Relaxed structures from a DFT study of these cases:
- an O vacancy with added N near the interface of monoclinic HfO2(001) on amorphous SiO2
- an O vacancy near the interface of monoclinic HfO2(001) on amorphous SiO2

They can include metastable forms and reference structures, such as a clean host or a free molecule. Learned potentials proposed many of the starting structures, and made any amorphous part.

A periodic cell (Hf50NO177Si39, charge +1, net moment 2 μB), relaxed in r2SCAN:
267
Lattice="11.4649 0 0 0.1224 11.5557 0 0 0 26.6217" pbc="T T T"
O 0.528 4.083 0.045
O 10.483 1.839 0.098
O 2.878 8.645 0.085
O 7.932 8.845 0.113
O 3.439 11.321 0.089
O 1.172 6.735 0.202
O 6.133 4.163 0.299
O 2.772 2.296 0.509
O 9.641 5.297 0.537
O 0.584 9.312 0.504
O 7.444 0.254 0.624
Hf 5.67 11.405 0.674
O 5.461 7.011 0.75
Hf 3.549 6.782 0.931
Hf 9.991 9.02 0.967
Hf 0.773 2.237 1.212
Hf 7.745 4.497 1.23
Hf 9.117 0.792 1.394
Hf 4.71 3.193 1.377
Hf 2.398 10.099 1.542
Hf 0.128 5.587 1.574
Hf 6.819 7.995 1.673
O 1.183 0.316 1.776
O 8.295 2.693 1.806
O 3.599 4.905 1.751
O 5.842 9.73 1.888
O 10.629 7.361 2.005
O 5.465 1.454 2.368
O 10.123 10.696 2.4
O 0.905 3.777 2.538
O 7.744 6.168 2.462
O 3.282 8.356 2.567
O 10.807 1.753 2.738
O 8.609 8.675 2.725
O 6.286 4.03 2.821
O 1.662 6.277 2.831
O 3.846 10.97 2.781
O 3.529 2.854 3.228
O 10.324 5.121 3.236
O 8.136 0.564 3.287
O 1.237 9.736 3.272
O 5.883 7.583 3.498
Hf 0.204 0.004 3.646
Hf 7.133 2.298 3.676
Hf 2.613 4.622 3.689
Hf 9.491 6.973 3.702
Hf 4.827 9.352 3.742
Hf 3.966 1.057 4.021
Hf 10.852 3.357 4.144
Hf 1.768 7.937 4.123
Hf 8.661 10.307 4.089
Hf 6.312 5.691 4.163
O 1.929 0.783 4.418
O 8.846 3.045 4.504
O 4.314 5.394 4.48
O 6.647 10.039 4.454
O 11.223 7.558 4.572
O 5.857 1.312 5.04
O 10.54 10.551 5.05
O 1.3 3.638 5.098
O 8.214 5.927 5.118
O 3.643 8.246 5.166
O 11.14 1.47 5.338
O 6.587 3.778 5.388
O 2.057 6.081 5.426
O 8.942 8.385 5.377
O 4.362 10.722 5.354
O 3.587 2.053 5.904
O 1.36 8.985 5.929
O 8.272 11.298 5.935
O 10.491 4.384 5.967
O 5.953 6.587 6.06
Hf 1.585 1.742 6.276
Hf 8.471 4.057 6.337
Hf 10.847 8.624 6.334
Hf 6.272 10.965 6.287
Hf 3.926 6.358 6.371
Hf 9.896 0.421 6.701
Hf 5.31 2.743 6.71
Hf 3.104 9.653 6.744
Hf 0.764 5.072 6.774
Hf 7.702 7.34 6.777
O 8.957 2.236 7.131
O 4.355 4.528 7.146
O 6.703 9.117 7.091
O 2.151 11.457 7.071
O 11.318 6.868 7.248
O 6.2 1.049 7.668
O 1.639 3.366 7.711
O 10.879 10.281 7.652
O 8.578 5.653 7.776
O 4.001 7.957 7.778
O 0.093 1.297 7.945
O 4.774 10.523 7.941
O 7.007 3.628 7.995
O 9.347 8.197 8.038
O 2.443 5.927 8.056
O 8.832 0.09 8.534
O 2.006 9.297 8.536
O 4.249 2.41 8.551
O 11.148 4.727 8.632
O 6.667 7.029 8.692
Hf 7.892 1.872 8.894
Hf 5.682 8.804 8.919
Hf 1.075 11.111 8.87
Hf 3.315 4.208 8.961
Hf 10.228 6.526 9.071
Hf 4.686 0.584 9.293
Hf 0.119 2.906 9.345
Hf 9.391 9.833 9.345
Hf 7.103 5.198 9.427
Hf 2.498 7.547 9.449
O 2.683 0.221 9.741
O 7.403 9.553 9.702
O 9.612 2.464 9.857
O 5.093 4.865 9.859
O 0.539 7.112 9.945
O 11.274 10.117 10.217
O 6.564 0.826 10.264
O 2.003 3.161 10.297
O 8.961 5.382 10.41
O 4.447 7.705 10.408
O 0.411 1.013 10.53
O 7.312 3.282 10.542
O 5.145 10.194 10.512
O 2.834 5.579 10.654
O 9.69 7.923 10.747
O 4.282 1.596 11.099
O 8.971 10.937 11.145
O 2.173 8.832 11.176
O 11.243 3.851 11.269
Hf 2.233 1.342 11.473
O 6.714 6.08 11.533
Hf 9.197 3.63 11.593
Hf 4.724 5.829 11.649
Hf 7.059 10.457 11.578
Hf 0.124 8.237 11.735
Hf 6.122 2.174 11.807
Hf 10.744 11.514 11.833
Hf 3.989 9.245 11.899
Hf 1.52 4.613 12.047
O 7.427 8.725 12.335
N 3.051 11.083 12.297
Hf 8.405 7.026 12.37
O 5.007 3.842 12.507
O 1.494 6.857 12.595
O 11.015 9.826 12.723
O 9.653 1.617 12.816
O 7.201 0.64 12.89
O 2.52 2.902 12.852
O 7.618 3.04 13.045
O 0.793 0.621 13.095
O 9.33 4.945 13.097
O 4.081 7.572 13.05
O 5.402 10.521 13.065
O 10.497 7.064 13.165
O 3.257 5.309 13.324
O 4.78 1.606 13.607
Si 3.972 3.115 13.568
Si 2.73 6.816 13.639
Si 8.256 1.674 13.657
O 0.451 4.777 13.672
Si 10.563 5.585 13.957
Si 5.04 0.065 14.246
O 1.632 9.837 14.248
O 8.109 6.969 14.352
Si 0.855 11.299 14.46
O 3.89 11.08 15.035
O 10.798 11.066 15.008
O 3.842 3.456 15.095
O 2.318 7.413 15.085
O 8.2 1.652 15.277
O 6.135 0.225 15.402
Si 1.624 8.815 15.534
O 8.96 9.174 15.526
O 10.387 5.399 15.554
O 1.515 0.433 15.716
Si 8.248 7.712 15.764
O 11.531 8.686 15.919
Si 10.355 9.825 15.983
Si 6.887 1.376 16.248
Si 2.908 11.155 16.309
O 5.997 2.734 16.415
O 6.781 7.875 16.396
Si 4.606 3.583 16.504
O 4.781 5.17 16.73
O 2.459 9.625 16.676
O 9.074 6.976 16.979
Si 10.271 5.898 17.091
O 3.457 0.359 17.545
O 10.26 10.394 17.473
O 3.559 3.006 17.576
O 0.194 6.595 17.552
O 4.588 7.714 17.639
O 7.197 0.786 17.715
Si 6.098 8.322 17.777
Si 4.226 6.149 17.908
O 6.324 9.91 17.861
O 2.648 5.989 18.111
O 10.019 4.745 18.241
Si 3.104 1.703 18.4
O 1.526 1.69 18.702
Si 7.039 11.077 18.726
Si 1.237 6.392 18.767
Si 10.086 10.605 19.057
O 5.023 5.645 19.219
O 6.676 7.695 19.171
O 8.486 10.682 19.357
O 10.749 0.393 19.468
O 1.392 7.75 19.61
O 4.001 1.716 19.721
Si 10.732 4.415 19.7
O 0.674 5.221 19.725
Si 0.402 1.486 19.86
O 10.784 9.385 19.866
O 5.96 11.361 19.891
O 11.049 2.864 19.969
Si 6.169 6.428 20.042
O 7.415 5.461 20.328
Si 0.759 8.941 20.476
O 1.835 10.164 20.453
Si 4.845 0.773 20.717
O 9.824 4.875 20.96
O 1.202 1.034 21.219
O 5.877 1.7 21.529
O 5.469 6.814 21.463
Si 8.349 5.021 21.573
Si 2.208 11.262 21.604
O 3.818 11.553 21.593
O 5.234 4.184 21.969
O 0.56 8.497 22.028
O 7.768 3.6 22.163
Si 6.267 3.002 22.379
Si 5.036 5.69 22.547
O 8.304 6.194 22.716
O 1.709 10.622 23.032
O 3.541 5.815 23.086
Si 0.745 9.335 23.4
O 5.993 5.819 23.848
O 6.065 2.488 23.913
O 10.769 9.8 23.949
Si 7.381 6.595 24.005
O 10.122 0.694 24.322
O 7.099 8.158 24.267
O 11.235 2.98 24.407
O 1.695 4.694 24.352
Si 3.211 5.175 24.545
O 8.271 10.406 24.496
O 3.529 1.425 24.583
O 1.333 8.399 24.583
O 10.688 5.492 24.756
Si 9.801 10.758 24.795
Si 4.803 2.431 24.899
O 4.122 3.885 24.937
Si 0.322 4.357 25.055
Si 11.084 1.607 25.197
O 8.121 6.016 25.337
Si 7.264 9.41 25.294
O 1.118 1.066 25.67
O 3.45 6.227 25.693
O 5.931 10.197 25.717
Si 9.672 6.208 25.782
Si 2.753 1.09 25.97
O 10.129 7.718 26.007
Si 1.378 8.217 26.182
O 5.208 1.827 26.372
O 9.967 10.765 26.418

A periodic cell (Hf50NO177Si39, charge +5), relaxed in r2SCAN:
267
Lattice="11.4649 0 0 0.1224 11.5557 0 0 0 26.6217" pbc="T T T"
O 10.504 1.85 0.108
O 0.53 4.121 0.058
O 2.881 8.677 0.126
O 7.936 8.84 0.107
O 3.475 11.359 0.11
O 1.16 6.789 0.171
O 6.143 4.157 0.278
O 2.794 2.32 0.539
O 9.625 5.315 0.525
O 0.573 9.351 0.485
O 7.453 0.291 0.626
Hf 5.654 11.415 0.702
O 5.4 6.983 0.812
Hf 9.984 9.028 0.986
Hf 3.475 6.809 1.054
Hf 0.786 2.262 1.22
Hf 7.759 4.512 1.234
Hf 9.16 0.809 1.408
Hf 4.699 3.201 1.412
Hf 0.112 5.597 1.582
Hf 2.408 10.136 1.573
Hf 6.809 7.995 1.669
O 1.201 0.345 1.801
O 8.284 2.694 1.781
O 3.601 4.901 1.774
O 5.842 9.736 1.888
O 10.645 7.383 2.012
O 5.471 1.454 2.377
O 10.134 10.704 2.41
O 7.744 6.179 2.459
O 0.909 3.802 2.554
O 3.292 8.381 2.599
O 10.807 1.769 2.742
O 8.598 8.686 2.72
O 6.289 4.04 2.813
O 1.707 6.313 2.788
O 3.862 10.984 2.804
O 10.328 5.141 3.226
O 8.149 0.586 3.287
O 3.545 2.866 3.264
O 1.236 9.753 3.276
O 5.901 7.607 3.51
Hf 0.213 0.025 3.667
Hf 7.131 2.307 3.686
Hf 2.617 4.638 3.708
Hf 9.496 6.995 3.712
Hf 4.844 9.369 3.772
Hf 3.969 1.066 4.058
Hf 1.772 7.96 4.148
Hf 8.664 10.327 4.096
Hf 10.864 3.374 4.154
Hf 6.315 5.703 4.167
O 1.94 0.779 4.459
O 8.848 3.078 4.489
O 4.316 5.431 4.483
O 6.652 10.076 4.462
O 11.231 7.576 4.59
O 5.862 1.337 5.054
O 1.311 3.654 5.114
O 8.216 5.957 5.115
O 10.548 10.572 5.069
O 3.648 8.271 5.189
O 11.149 1.496 5.35
O 6.583 3.798 5.386
O 2.059 6.108 5.426
O 8.948 8.42 5.375
O 4.372 10.741 5.394
O 1.37 9.033 5.946
O 8.28 11.331 5.936
O 3.597 2.057 5.951
O 10.498 4.426 5.96
O 5.959 6.604 6.074
Hf 1.596 1.763 6.3
Hf 8.478 4.087 6.321
Hf 10.851 8.668 6.345
Hf 6.285 11.013 6.301
Hf 3.937 6.391 6.378
Hf 9.904 0.444 6.71
Hf 5.317 2.78 6.728
Hf 0.766 5.101 6.776
Hf 7.703 7.391 6.769
Hf 3.108 9.687 6.774
O 8.972 2.267 7.123
O 4.318 4.536 7.142
O 6.693 9.163 7.1
O 2.186 11.499 7.153
O 11.35 6.918 7.273
O 6.189 1.085 7.681
O 1.648 3.4 7.725
O 10.899 10.315 7.69
O 8.593 5.701 7.766
O 4.007 7.995 7.803
O 0.099 1.318 7.967
O 7.022 3.667 7.974
O 9.35 8.244 8.039
O 4.775 10.569 8.016
O 2.446 5.977 8.083
O 8.825 0.119 8.534
O 11.154 4.758 8.628
O 2.002 9.326 8.585
O 4.277 2.453 8.661
O 6.688 7.103 8.689
Hf 7.894 1.897 8.873
Hf 5.701 8.867 8.931
Hf 1.08 11.15 8.924
Hf 3.303 4.24 8.968
Hf 10.261 6.573 9.064
Hf 0.094 2.921 9.329
Hf 4.681 0.607 9.352
Hf 7.164 5.26 9.361
Hf 2.493 7.579 9.448
Hf 9.398 9.87 9.364
O 7.386 9.638 9.722
O 5.124 4.991 9.757
O 2.686 0.231 9.889
O 9.587 2.501 9.863
O 0.581 7.098 10.008
O 6.546 0.931 10.266
O 1.974 3.18 10.307
O 11.272 10.155 10.268
O 8.996 5.424 10.405
O 4.439 7.812 10.44
O 7.302 3.381 10.525
O 0.38 1.064 10.582
O 2.879 5.59 10.701
O 9.738 7.973 10.717
O 5.136 10.274 10.653
O 11.19 3.898 11.237
O 8.961 11.005 11.161
O 4.295 1.564 11.309
O 2.151 8.959 11.271
O 6.777 6.163 11.449
Hf 2.202 1.415 11.523
Hf 4.828 5.968 11.495
Hf 9.167 3.675 11.589
Hf 7.069 10.484 11.626
Hf 6.122 2.33 11.762
Hf 0.133 8.286 11.768
Hf 10.73 11.527 11.892
Hf 1.38 4.702 11.964
Hf 3.949 9.275 11.965
Hf 8.482 7.053 12.332
O 7.598 8.782 12.303
O 4.933 4.003 12.423
O 1.535 6.832 12.606
N 3.478 11.485 12.688
O 9.575 1.577 12.845
O 2.463 3.072 12.823
O 10.973 9.837 12.789
O 7.001 0.711 12.877
O 4.046 7.494 13.019
O 0.946 0.507 13.091
O 7.576 3.066 13.056
O 9.304 4.959 13.109
O 10.533 7.044 13.11
O 5.504 10.007 13.329
Si 3.749 3.768 13.536
Si 8.156 1.655 13.648
O 3.839 0.39 13.742
O 0.415 4.764 13.656
O 3.183 5.27 13.712
Si 2.711 6.821 13.708
Si 10.546 5.592 13.973
O 8.159 7.04 14.306
O 1.728 9.689 14.254
Si 1.044 11.204 14.486
Si 5.116 10.845 14.629
O 4.295 3.035 14.809
O 11.012 11.092 15.107
O 2.273 7.325 15.16
O 8.119 1.522 15.251
O 5.885 0.345 15.371
O 8.883 9.331 15.439
O 1.945 0.236 15.614
O 10.383 5.468 15.561
Si 1.47 8.671 15.561
Si 8.242 7.827 15.702
O 11.343 8.554 15.673
O 4.152 10.117 15.654
Si 10.339 9.829 15.931
Si 6.849 1.305 16.277
O 6.747 7.967 16.275
Si 4.616 3.357 16.391
O 6.083 2.696 16.589
O 4.54 4.958 16.566
Si 2.938 10.758 16.56
O 9.074 7.118 16.922
O 2.038 9.441 16.872
Si 10.244 6.006 17.089
O 3.461 2.636 17.234
O 4.558 7.538 17.477
O 10.288 10.265 17.458
O 0.177 6.685 17.563
O 7.205 0.586 17.652
Si 6.025 8.225 17.694
O 3.39 0.03 17.787
Si 4.162 5.985 17.79
O 6.17 9.815 17.914
O 2.598 5.899 18.098
O 9.951 4.847 18.213
Si 3.051 1.537 18.342
O 1.474 1.592 18.633
Si 6.993 10.952 18.732
Si 1.22 6.379 18.77
O 5.049 5.463 19.036
O 6.636 7.548 19.037
Si 10.052 10.508 19.035
O 8.446 10.516 19.314
O 10.661 0.338 19.426
O 4.011 1.764 19.607
Si 10.674 4.412 19.637
O 0.621 5.202 19.696
O 1.433 7.704 19.651
Si 0.317 1.449 19.773
O 10.979 2.84 19.799
Si 6.118 6.296 19.921
O 10.783 9.322 19.862
O 5.955 11.377 19.887
O 7.377 5.385 20.294
O 1.805 10.161 20.424
Si 0.765 8.908 20.473
Si 4.808 0.814 20.652
O 9.798 4.819 20.936
O 1.104 1.033 21.154
O 5.357 6.732 21.302
O 3.628 0.067 21.511
O 5.818 1.716 21.516
Si 8.326 4.996 21.538
Si 2.152 11.293 21.547
O 5.17 4.17 21.998
O 0.565 8.5 22.036
O 7.732 3.602 22.169
Si 6.236 3.004 22.367
Si 4.995 5.704 22.492
O 8.301 6.2 22.659
O 1.679 10.675 22.997
O 3.534 5.875 23.124
Si 0.759 9.367 23.378
O 5.978 5.893 23.771
O 6.071 2.505 23.916
Si 7.389 6.617 23.939
O 10.785 9.789 23.986
O 7.121 8.184 24.24
O 10.154 0.702 24.329
O 11.237 3.002 24.419
O 1.703 4.701 24.369
O 8.283 10.429 24.494
O 3.557 1.478 24.619
Si 3.207 5.201 24.556
O 1.389 8.46 24.57
O 10.702 5.525 24.755
Si 9.815 10.774 24.782
Si 4.833 2.482 24.912
O 4.146 3.943 24.98
Si 0.319 4.378 25.059
Si 11.103 1.625 25.2
O 8.114 6.035 25.288
Si 7.285 9.417 25.276
O 1.139 1.098 25.693
O 5.972 10.229 25.736
O 3.357 6.233 25.771
Si 9.653 6.215 25.76
Si 2.768 1.124 25.989
O 10.114 7.727 26.017
Si 1.401 8.28 26.156
O 5.243 1.873 26.394
O 9.932 10.784 26.429

A periodic cell (Hf50NO177Si39, charge +5), relaxed in r2SCAN:
267
Lattice="11.4649 0 0 0.1224 11.5557 0 0 0 26.6217" pbc="T T T"
O 0.527 4.044 0.041
O 10.473 1.807 0.095
O 2.893 8.601 0.103
O 7.929 8.801 0.102
O 3.424 11.276 0.105
O 1.191 6.701 0.21
O 6.109 4.105 0.298
O 2.779 2.247 0.521
O 9.635 5.263 0.54
O 0.595 9.272 0.511
O 7.439 0.202 0.645
Hf 5.672 11.341 0.595
O 5.481 6.926 0.779
Hf 3.558 6.727 0.884
Hf 9.995 8.978 0.936
Hf 0.77 2.201 1.184
Hf 7.731 4.465 1.2
Hf 4.687 3.137 1.345
Hf 9.122 0.749 1.37
Hf 0.121 5.552 1.541
Hf 2.391 10.055 1.538
Hf 6.819 7.973 1.646
O 1.174 0.273 1.801
O 8.276 2.657 1.809
O 3.569 4.854 1.756
O 5.795 9.681 1.877
O 10.64 7.334 2.031
O 5.455 1.431 2.392
O 10.124 10.663 2.427
O 0.894 3.745 2.533
O 7.748 6.134 2.466
O 3.265 8.313 2.594
O 10.802 1.723 2.738
O 8.6 8.645 2.723
O 6.283 4.01 2.817
O 3.815 10.927 2.826
O 1.628 6.245 2.85
O 10.314 5.081 3.244
O 8.139 0.528 3.299
O 3.501 2.8 3.253
O 1.219 9.687 3.307
O 5.895 7.552 3.517
Hf 7.114 2.249 3.621
Hf 2.597 4.579 3.645
Hf 0.311 11.509 3.622
Hf 9.485 6.928 3.669
Hf 4.808 9.296 3.718
Hf 3.957 1.012 4.009
Hf 10.839 3.315 4.107
Hf 6.313 5.657 4.119
Hf 1.748 7.887 4.112
Hf 8.658 10.268 4.062
O 6.634 10.02 4.448
O 1.919 0.722 4.458
O 8.83 3.012 4.515
O 4.306 5.369 4.467
O 11.206 7.505 4.633
O 5.844 1.258 5.061
O 1.275 3.574 5.106
O 8.194 5.884 5.131
O 10.532 10.485 5.096
O 3.619 8.182 5.188
O 11.109 1.419 5.346
O 6.555 3.721 5.388
O 2.033 6.02 5.419
O 8.909 8.349 5.386
O 4.337 10.639 5.399
O 3.584 1.968 5.975
O 10.471 4.361 5.988
O 1.358 8.931 6.025
O 8.261 11.256 5.952
O 5.947 6.527 6.087
Hf 1.572 1.688 6.241
Hf 6.271 10.935 6.241
Hf 8.455 4.023 6.285
Hf 3.931 6.311 6.296
Hf 10.823 8.608 6.323
Hf 9.88 0.383 6.682
Hf 5.325 2.686 6.679
Hf 0.743 5.033 6.723
Hf 7.685 7.322 6.739
Hf 3.105 9.604 6.745
O 4.306 4.435 7.12
O 6.637 9.079 7.102
O 8.936 2.205 7.154
O 2.14 11.389 7.159
O 11.36 6.871 7.344
O 6.161 0.996 7.706
O 1.613 3.339 7.703
O 10.873 10.258 7.733
O 8.577 5.652 7.795
O 3.971 7.905 7.8
O 0.073 1.254 7.945
O 6.988 3.602 7.997
O 2.426 5.875 7.998
O 9.316 8.193 8.041
O 4.727 10.496 8.001
O 8.807 0.081 8.547
O 4.275 2.366 8.712
O 11.169 4.716 8.695
O 6.651 7.039 8.742
O 2.039 9.257 8.815
Hf 7.847 1.834 8.866
Hf 3.294 4.115 8.87
Hf 5.667 8.786 8.906
Hf 1.056 11.072 8.89
Hf 10.219 6.516 9.05
Hf 4.635 0.496 9.279
Hf 11.491 2.833 9.262
Hf 2.461 7.364 9.329
Hf 9.351 9.827 9.336
Hf 7.129 5.189 9.356
O 7.331 9.669 9.675
O 5.075 4.929 9.772
O 2.628 0.295 9.86
O 9.528 2.474 9.87
O 0.572 7.018 10.171
O 1.932 3.057 10.26
O 11.274 10.044 10.33
O 6.392 0.909 10.354
O 8.959 5.37 10.409
O 0.281 0.978 10.543
O 4.231 7.759 10.5
O 7.264 3.328 10.582
O 2.801 5.525 10.565
O 5.08 10.13 10.608
O 9.637 7.947 10.695
O 8.906 10.999 11.129
O 11.186 3.689 11.288
Hf 1.992 1.363 11.549
O 4.147 1.546 11.507
Hf 4.769 5.914 11.499
O 6.706 6.085 11.485
Hf 9.167 3.667 11.604
Hf 7.003 10.535 11.587
Hf 1.363 4.648 11.705
Hf 11.363 8.368 11.754
Hf 10.496 0.02 11.908
Hf 6.163 2.351 11.882
Hf 4.041 9.242 12.085
O 7.463 8.776 12.228
N 4.409 0.418 12.329
O 2.08 8.003 12.339
Hf 8.328 7.067 12.368
O 3.294 11.243 12.365
O 4.861 3.931 12.463
O 2.309 3.14 12.796
O 10.872 9.914 12.821
O 7.142 0.737 12.906
O 9.6 1.66 12.882
O 0.785 0.62 13.108
O 7.599 3.126 13.115
O 9.5 4.997 13.058
O 4.366 7.522 13.144
O 3.12 5.48 13.226
O 10.366 7.311 13.187
O 0.637 5.574 13.255
O 5.501 10.05 13.312
Si 3.583 3.883 13.498
Si 2.817 7.099 13.549
O 4.553 0.933 13.621
Si 8.211 1.719 13.738
Si 10.625 5.822 13.896
O 8.029 6.954 14.298
O 1.635 9.857 14.264
Si 5.223 11.096 14.539
Si 0.928 11.329 14.528
O 3.898 3.377 14.923
O 2.262 7.439 15.001
O 10.896 11.123 15.133
O 8.172 1.659 15.336
O 10.648 5.463 15.449
O 8.9 9.211 15.399
O 4.052 10.478 15.395
O 6.225 0.112 15.465
Si 1.495 8.794 15.528
O 1.793 0.432 15.633
Si 8.223 7.735 15.707
O 11.387 8.597 15.723
Si 10.299 9.808 15.952
Si 6.876 1.332 16.329
O 5.926 2.647 16.353
Si 4.541 3.499 16.436
O 6.781 7.882 16.365
Si 2.916 10.97 16.459
O 4.669 5.088 16.636
O 9.126 6.949 16.808
O 2.149 9.565 16.794
Si 10.361 5.928 17.021
O 3.458 2.837 17.398
O 0.225 6.679 17.543
O 10.182 10.227 17.474
O 4.582 7.66 17.557
O 3.464 0.201 17.66
O 7.167 0.77 17.789
Si 6.079 8.293 17.761
Si 4.213 6.099 17.854
O 6.298 9.884 17.851
O 10.069 4.747 18.113
O 2.64 5.962 18.079
Si 3.082 1.62 18.398
O 1.508 1.589 18.675
Si 1.251 6.387 18.773
Si 7.001 11.021 18.777
O 5.061 5.568 19.111
O 6.661 7.644 19.129
Si 10.049 10.516 19.065
O 10.713 0.324 19.388
O 8.452 10.608 19.372
Si 10.725 4.378 19.608
O 1.422 7.713 19.649
O 4.032 1.752 19.67
O 0.668 5.177 19.659
Si 0.347 1.427 19.812
O 11.005 2.815 19.83
O 10.771 9.314 19.872
O 5.893 11.301 19.903
Si 6.162 6.363 19.993
O 7.408 5.409 20.293
Si 0.754 8.904 20.494
O 1.801 10.149 20.455
Si 4.811 0.771 20.706
O 9.813 4.83 20.862
O 1.109 1.01 21.199
O 5.426 6.746 21.392
O 5.878 1.653 21.514
Si 8.357 4.963 21.525
O 3.625 0.046 21.565
Si 2.149 11.264 21.596
O 5.24 4.128 21.945
O 0.554 8.468 22.045
O 7.78 3.548 22.13
Si 6.281 2.954 22.356
Si 5.032 5.636 22.503
O 8.329 6.126 22.683
O 1.673 10.623 23.035
O 3.543 5.749 23.064
Si 0.746 9.312 23.405
O 5.996 5.787 23.8
O 6.072 2.443 23.898
Si 7.399 6.531 23.959
O 10.773 9.741 23.998
O 7.141 8.099 24.235
O 10.122 0.652 24.322
O 11.228 2.946 24.399
O 1.708 4.643 24.357
Si 3.228 5.114 24.519
O 8.27 10.38 24.505
O 3.528 1.369 24.581
O 1.36 8.379 24.587
O 10.703 5.463 24.757
Si 9.8 10.723 24.796
Si 4.81 2.376 24.873
O 4.126 3.827 24.957
Si 0.328 4.318 25.038
Si 11.076 1.577 25.184
O 8.118 5.957 25.317
Si 7.277 9.346 25.255
O 1.11 1.051 25.702
O 3.472 6.175 25.672
O 5.932 10.12 25.691
Si 9.664 6.157 25.764
Si 2.752 1.047 25.963
O 10.129 7.663 26.029
Si 1.394 8.182 26.174
O 5.209 1.761 26.361
O 9.957 10.739 26.435
